the gas-phase dissociative ionization e⁻ + WCp(CO)(NO) → WCp(CO) + NO⁺ + 2 e⁻ was studied in PBE0-D3(BJ)//ωB97X-D3(BJ) (remark: not checked against measurements; a ground state's spin is unsure), where its thermodynamic threshold energy at 0 K equals 13.51 eV.

Within HSE, zirconium-site copper in m-ZrO2 (charge -2, spin 1/2, about C1 symmetry, nucleus: O with 1 Cu at 1.91 Å and 2 Zr at 1.99 to 2.11 Å, 1.91 Å from the atom with the most spin) is found to have an isotropic hyperfine interaction with the oxygen-17 nucleus of -42.7 MHz, a ¹⁷O anisotropic hfi parameter (A∥ − a)/2 of -10.1 MHz, a CQ(¹⁷O) of -2.49 MHz, a quadrupole asymmetry parameter of 0.37, a net spin within the atom's Voronoi cell of 0.056 electrons and a local s-channel spin population (PAW-sphere projection) of 0.005 electrons.

Within ωB97M-V//ωB97X-D3(BJ), the gas-phase dissociation MoOCl(OiPr)⁻ → MoCl(OiPr)⁻ + O (remark: not checked against measurements) is found to have a dissociation energy D_0 of 6.80 eV.

Within r2SCAN+rVV10, one zirconium atom on an unsupported 1T-phase SnS2 monolayer with one sulfur vacancy on the upper side (as adsorbed, incident from above) is found to have a μ_Zr (Hirshfeld) of 0.00 μB and a total magnetic moment of 0 μB.

Within r2SCAN on HSE06 geometries, a missing nitrogen atom neighboring nitrogen-site phosphorus in hexagonal GaN (charge 0, spin 1/2, about Cs symmetry, nucleus: N with 4 Ga at 1.93 to 1.97 Å, 4.69 Å from the atom with the most spin) is found to have a quadrupolar coupling constant CQ for nitrogen-14 of -0.15 MHz and a net spin within the atom's Voronoi cell of 0.081 electrons.

Within r2SCAN+rVV10, the reaction Si-Si + HF → Si-F + H-Si of one molecule with one Si-Si bond in hydrogenated amorphous silicon carbide (SiC:H) with 42% H (modelled as Si40C44H60) (at one 2.47 Å bond picked for a low transition state, with the attacked Si bonded to 3 C and 1 Si, and the leaving Si to 3 C and 1 Si at angles of 101°, 110° and 119° to the bond, with the molecule beside it, before it reacts) (remark: the glass is a bond-switching model) is found to have a separation between the attacked Si and the departing Si of 2.47 Å, a Si(attacked)–F(molecule) distance of 2.48 Å, a distance between the F of the molecule and the transferred H of 0.97 Å and a Si(leaving)–H(transferred) distance of 3.77 Å.

One NO molecule in a-SiCN:H with 39 at.% H (modeled as Si36N22C28H54) (at the migration bottleneck of one glass model, centred 1.95 Å from the nearest atom before gas insertion, tightest contact 2.12 Å from guest N to host H) was studied in r2SCAN+rVV10 (remark: not checked against measurements; the glass is a bond-switching model; the search can miss sites where the gas takes an electron or reacts), where its permeation barrier (highest point on the lowest-barrier path through the glass, relative to the free gas) equals 0.16 eV, its activation energy for diffusion, from the most stable site to the top of the easiest path through the glass equals 0.46 eV and its zero-point contribution to the permeation barrier equals 0.04 eV.

Migration of the hydrogen interstitial in Al3Sc (space group Pm-3m, no. 221) (tunneling neglected) was studied in RPBE + harmonic transition-state theory on rescaled r2SCAN geometries and vibrations (remark: not checked against measurements), where its log₁₀[D(100 °C)/(m² s⁻¹)] equals -8.8, its log₁₀[D(400 °C)/(m² s⁻¹)] equals -7.9, its log₁₀[D(800 °C)/(m² s⁻¹)] equals -7.5, its effective activation energy of diffusivity, −kB d(ln D)/d(1/T), at 400 °C equals 0.15 eV and its log₁₀[D₀/(m² s⁻¹)] at 400 °C equals -6.8.